r2SCAN predicts that ordered Hf0.5Ti0.5P (P63mc) has a states at Fermi level with spin-orbit coupling of 0.33 per eV per atom and a cohesive energy with spin-orbit coupling of 5.73 eV/atom. r2SCAN predicts that Pd2PtB (Imm2) has a states at Fermi level with spin-orbit coupling of 0.35 per eV per atom. r2SCAN gives Sn6Co4Sc (I-42m) a states at Fermi level with spin-orbit coupling of 0.42 per eV per atom. r2SCAN gives LaAcCu2Ge2 (P-3m1) a states at Fermi level with spin-orbit coupling of 0.21 per eV per atom. r2SCAN+rVV10 predicts that CeTlK2Se4 (P2/m) has a states at Fermi level with spin-orbit coupling of 0.77 per eV per atom. r2SCAN predicts that SnAu4Sc5 (P4/mmm) has a states at Fermi level with spin-orbit coupling of 0.68 per eV per atom. r2SCAN predicts that Pt3NbY2Ge4 (P-4m2) has a states at Fermi level with spin-orbit coupling of 0.43 per eV per atom. r2SCAN+rVV10 predicts that uranium nitride chloride (C2/m) has a states at Fermi level with spin-orbit coupling of 0.82 per eV per atom.